* In3Au2Co2Sb3 (space group P3m1): r2SCAN atomic volume 21.0 A^3/atom
* orthorhombic RuCu2Pt2Pd4 (space group Imm2): PBEsol atomic volume 14.0 A^3/atom
* tetragonal Ti2VPtN (space group P4/mmm): vdW-DF-C09 atomic volume 12.9 A^3/atom
* hexagonal TiNbAlC (space group P-6m2): SevenNet-0 (machine-learned potential) atomic volume 14.4 A^3/atom
* orthorhombic carbon ditelluride (space group Pnma): PET-OMat-S+D3(BJ) (machine-learned potential) atomic volume 31.8 A^3/atom
* Ru5Co2 (space group C2/m), spins parallel: AM05 atomic volume 12.6 A^3/atom
* monoclinic BaHfSb2O8 (space group C2/m), -1.5% isotropic strain within the (001) plane: HSE06 atomic volume 17.2 A^3/atom
* tetragonal CrZr2NbN4 (space group I-4m2), ferromagnetically ordered: PBEsol atomic volume 10.8 A^3/atom
* trigonal SnS2O6 (space group P-3m1): rev-vdW-DF2 atomic volume 14.9 A^3/atom
* monoclinic K3ScH2F4 (space group C2/m): r2SCAN atomic volume 17.7 A^3/atom
* hexagonal NiCo5Ge3 (space group P63/mcm), under 4 GPa: SevenNet-l3i5 (machine-learned potential) atomic volume 11.4 A^3/atom
* tetragonal Ba2SrSn2O7 (space group I4/mmm), under 10 GPa: PBEsol atomic volume 14.0 A^3/atom
* GeSiO4 (space group Fdd2), -1.5% uniaxial strain along [001]: r2SCAN atomic volume 15.0 A^3/atom
* rhombohedral SrB2PtO6 (space group R-3), -3.6% isotropic strain within the (0001) plane: PBEsol atomic volume 11.2 A^3/atom
* trigonal H2Mg2O3 (space group P-3m1): BEEF-vdW atomic volume 9.3 A^3/atom
* triclinic Al4Te4BrClI2 (space group P1): rev-vdW-DF2 atomic volume 34.9 A^3/atom